When tetragonal Sr<sub>4</sub>GeS<sub>5</sub> (I4, tetragonal) (at a pressure of 4 GPa) is calculated with r2SCAN, the volume is 24.8 Å³ per atom.

When CuZn2AlSe4 (I-42m) is calculated with PBEsol, the volume is 21.8 Å³ per atom.